Simulation summary

## GaGeO3 (P-31m)
SevenNet-0 (machine-learned potential) results
V/N: 13.1 Å3/atom

## AlBN2 (Pm)
rev-vdW-DF2 results
V/N: 9.5 Å3/atom